Simulation summary

compound; symmetry; theory; result
InMnYSe3; P21/m; r2SCAN+rVV10; "hole mass (along b) 0.69 m_e; hole mass (along a) 0.96 m_e; hole mass (normal to the ab plane) 1.2 m_e"
C11H9ClN2O4; P-1; r2SCAN+rVV10; "hole mass (at 14° from the normal to the ab plane) 2.4 m_e; hole mass (at 7° from b) 5.9 m_e; hole mass (at 3° from the normal to the bc plane) 40 m_e"
NaKTeO4; P21/m; r2SCAN; hole mass (along b) 5.2 m_e
YBa2O3Br; P4/nmm; r2SCAN; "hole mass (in the ab plane) 1.2 m_e; hole mass (along c) 26 m_e"